Computed values

Q: What does r2SCAN+rVV10 with HSE06 band edges give for tetragonal K$_2$HgO$_2$(001) grown on cubic SrO(100)?
A: The valence band offset (K$_2$HgO$_2$ relative to SrO) is 0.400 eV and the conduction band offset (K$_2$HgO$_2$ relative to SrO) is -1.09 eV.

Task: estimate the r2SCAN+rVV10 with HSE06 band edges result for I4/mmm SnF4(001) on P4/nmm LaSF(001).
Answer: valence band offset (SnF$_4$ relative to LaSF) -5.28 eV and conduction band offset (SnF$_4$ relative to LaSF) -2.09 eV

Task: estimate the r2SCAN+rVV10 with HSE06 band edges result for orthorhombic Ag$_2$SiO$_3$(001) grown on tetragonal Ca$_4$P$_2$O(001).
Answer: valence band offset (Ag$_2$SiO$_3$ relative to Ca$_4$P$_2$O) -1.39 eV and conduction band offset (Ag$_2$SiO$_3$ relative to Ca$_4$P$_2$O) -1.40 eV

Q: What does r2SCAN+rVV10 with HSE06 band edges give for P63/mmc InGaO3(0001) on I4/mmm Bi2O2Te(112)?
A: The valence band offset (InGaO$_3$ relative to Bi$_2$O$_2$Te) is -2.77 eV and the conduction band offset (InGaO$_3$ relative to Bi$_2$O$_2$Te) is 0.325 eV.

Task: estimate the r2SCAN+rVV10 with HSE06 band edges result for orthorhombic YF$_3$(111) grown on cubic Li$_2$AgSb(110).
Answer: valence band offset (YF$_3$ relative to Li$_2$AgSb) -8.15 eV and conduction band offset (YF$_3$ relative to Li$_2$AgSb) 1.50 eV

Q: What does r2SCAN+rVV10 with HSE06 band edges give for tetragonal Zr$_3$GeO$_8$(001) grown on cubic ScN(100)?
A: The valence band offset (Zr$_3$GeO$_8$ relative to ScN) is -2.91 eV and the conduction band offset (Zr$_3$GeO$_8$ relative to ScN) is 1.88 eV.

Task: estimate the r2SCAN+rVV10 with HSE06 band edges result for R-3m KYS2(10-11) on Fd-3m Si(100), fit 3.
Answer: valence band offset (KYS$_2$ relative to Si) -1.81 eV and conduction band offset (KYS$_2$ relative to Si) 0.327 eV

Q: What does r2SCAN+rVV10 with HSE06 band edges give for trigonal ZrS$_2$(0001) grown on tetragonal Ca$_4$Bi$_2$O(001)?
A: The valence band offset (ZrS$_2$ relative to Ca$_4$Bi$_2$O) is -2.27 eV and the conduction band offset (ZrS$_2$ relative to Ca$_4$Bi$_2$O) is -1.53 eV.

Task: estimate the r2SCAN+rVV10 with HSE06 band edges result for hexagonal SrP(10$\bar{1}$0) grown on monoclinic BiVO$_4$(11$\bar{1}$).
Answer: valence band offset (SrP relative to BiVO$_4$) 2.20 eV and conduction band offset (SrP relative to BiVO$_4$) 0.199 eV

Q: What does r2SCAN+rVV10 with HSE06 band edges give for cubic KCl(110) grown on orthorhombic InS(100)?
A: The valence band offset (KCl relative to InS) is -1.61 eV and the conduction band offset (KCl relative to InS) is 3.10 eV.

Q: What does r2SCAN+rVV10 with HSE06 band edges give for tetragonal TlInTe$_2$(110) grown on monoclinic HfO$_2$(11$\bar{1}$)?
A: The valence band offset (TlInTe$_2$ relative to HfO$_2$) is 3.08 eV and the conduction band offset (TlInTe$_2$ relative to HfO$_2$) is -1.67 eV.

Task: estimate the r2SCAN+rVV10 with HSE06 band edges result for monoclinic La$_2$SiO$_5$(100) grown on tetragonal SrZnF$_4$(112).
Answer: valence band offset (La$_2$SiO$_5$ relative to SrZnF$_4$) 3.06 eV and conduction band offset (La$_2$SiO$_5$ relative to SrZnF$_4$) 1.65 eV

Task: estimate the r2SCAN+rVV10 with HSE06 band edges result for Pnma BaCu2Se2(001) on P63/mmc CaIn2P2(10-12).
Answer: valence band offset (BaCu$_2$Se$_2$ relative to CaIn$_2$P$_2$) -0.621 eV and conduction band offset (BaCu$_2$Se$_2$ relative to CaIn$_2$P$_2$) -0.0722 eV

Task: estimate the r2SCAN+rVV10 with HSE06 band edges result for monoclinic Al$_2$O$_3$(100) grown on orthorhombic RuAs$_2$(010).
Answer: valence band offset (Al$_2$O$_3$ relative to RuAs$_2$) -1.10 eV and conduction band offset (Al$_2$O$_3$ relative to RuAs$_2$) 4.54 eV

Q: What does r2SCAN+rVV10 with HSE06 band edges give for rhombohedral Al$_4$C$_3$(0001) grown on monoclinic ScAl$_3$N$_4$(010) [wurtzite (11-20)]?
A: The valence band offset (Al$_4$C$_3$ relative to ScAl$_3$N$_4$) is 1.41 eV and the conduction band offset (Al$_4$C$_3$ relative to ScAl$_3$N$_4$) is -1.48 eV.

Task: estimate the r2SCAN+rVV10 with HSE06 band edges result for P61 In2Se3(10-10) on F-43m AlAs(110).
Answer: valence band offset (In$_2$Se$_3$ relative to AlAs) -0.549 eV and conduction band offset (In$_2$Se$_3$ relative to AlAs) -0.664 eV

Q: What does r2SCAN+rVV10 with HSE06 band edges give for cubic SrO(100) grown on rhombohedral CdCN$_2$(01$\bar{1}$2), fit 2?
A: The valence band offset (SrO relative to CdCN$_2$) is -0.210 eV and the conduction band offset (SrO relative to CdCN$_2$) is 0.968 eV.

Task: estimate the r2SCAN+rVV10 with HSE06 band edges result for cubic RbF(100) grown on tetragonal CuInS$_2$(101).
Answer: valence band offset (RbF relative to CuInS$_2$) -3.36 eV and conduction band offset (RbF relative to CuInS$_2$) 3.19 eV

Task: estimate the r2SCAN+rVV10 with HSE06 band edges result for tetragonal MgF$_2$(100) grown on tetragonal AlGaAs$_2$(001) [zincblende (100)].
Answer: valence band offset (MgF$_2$ relative to AlGaAs$_2$) -6.93 eV and conduction band offset (MgF$_2$ relative to AlGaAs$_2$) 0.953 eV

Q: What does r2SCAN+rVV10 with HSE06 band edges give for tetragonal Sm$_2$O$_2$Te(103) grown on cubic Ge(110) (remark: 4f levels left out)?
A: The valence band offset (Sm$_2$O$_2$Te relative to Ge) is -1.20 eV and the conduction band offset (Sm$_2$O$_2$Te relative to Ge) is 0.156 eV.

Q: What does r2SCAN+rVV10 with HSE06 band edges give for GaSe(0001) [P$\bar{6}$m2] grown on rhombohedral Al$_2$O$_3$(0001)?
A: The valence band offset (GaSe relative to Al$_2$O$_3$) is 1.78 eV and the conduction band offset (GaSe relative to Al$_2$O$_3$) is -4.64 eV.

Q: What does r2SCAN+rVV10 with HSE06 band edges give for orthorhombic Ca$_3$SiO(001) grown on cubic Ge(110), fit 2?
A: The valence band offset (Ca$_3$SiO relative to Ge) is -0.0979 eV and the conduction band offset (Ca$_3$SiO relative to Ge) is -0.215 eV.

Q: What does r2SCAN+rVV10 with HSE06 band edges give for monoclinic La$_2$SiO$_5$(100) grown on hexagonal MgTe(10$\bar{1}$0)?
A: The valence band offset (La$_2$SiO$_5$ relative to MgTe) is -2.66 eV and the conduction band offset (La$_2$SiO$_5$ relative to MgTe) is 0.465 eV.

Q: What does r2SCAN+rVV10 with HSE06 band edges give for orthorhombic CaBr$_2$(110) grown on monoclinic InNbO$_4$(110)?
A: The valence band offset (CaBr$_2$ relative to InNbO$_4$) is 1.47 eV and the conduction band offset (CaBr$_2$ relative to InNbO$_4$) is 2.49 eV.